At the r²SCAN level, tetragonal LaScCu2 (P4/mmm) shows a density of 6.41 g/cm³, an energy above competing phases of 42 meV/atom, a cohesive energy of 4.11 eV/atom and a states at Fermi level of 0.75 per eV per atom.
According to r²SCAN+rVV10, tetragonal Nb3Rh2In2 (I4/mmm) has a density of 9.57 g/cm³, a cohesive energy of 5.53 eV/atom and a states at Fermi level of 0.67 per eV per atom.
According to r²SCAN, CaCu5-type EuCu5 has a density of 8.58 g/cm³, an energy above competing phases of -40 meV/atom, a cohesive energy of 3.72 eV/atom and a states at Fermi level of 0.55 per eV per atom.
According to r²SCAN, cubic Gd4RuP3 (Pm-3m) has a density of 7.32 g/cm³, an energy above competing phases of 260 meV/atom, a cohesive energy of 5.21 eV/atom and a states at Fermi level of 0.62 per eV per atom.